crystal, case, theory, calculated surface band gap [eV]
anglesite (PbSO4), "face: (1 0 1), atoms: as cut", a search for surface states (r2SCAN), 2.63